Simulation summary

crystal & system & functional & remark & result \\
\hline
a free-standing (100) film of 6 cation layers cut from polar orthorhombic (Pca21) Hf0.5Zr0.5O2 & polar axis c, Hf and Zr in alternate planes, with 2 H2O taken up on each face per 26 Å² cell & r2SCAN+rVV10 & not checked against measurements; sensitive to the arrangement of H; the k-mesh can miss a band edge & E_ea relative to the bulk conduction-band edge (negatively polarised face) 1.95 eV \\
isolated slab with 4 metal-atom layers built from bulk ferroelectric Pca21 ZrO2 in the (011) orientation & c as the polar axis, uptake of 3 H2O per surface plus transfer of 1 H⁺ from the positive to the negative surface, cell area 38 Å² & one-shot HSE06 on r2SCAN+rVV10 orbitals and geometries & not checked against measurements; some molecules are loosely bound and turn easily; sensitive to the arrangement of H; the k-mesh can miss a band edge & depth of the conduction band minimum below the vacuum level of the positive polar face 1.05 eV \\